one F atom replacing one O atom in a-InGaZnO4 at a reduced density of 5.24 g/cm³, on a fourfold-coordinated O site with Ga (1.86, 1.90 Å) and Zn (2.03, 2.27 Å) neighbors in the defect-free host; HSE (remark: a learned potential made the glass; not checked against measurements; one site in one model; the ion has left its site, so it's more like an interstitial near a neutral vacancy); transition level (+/−) below E_c: -0.35 eV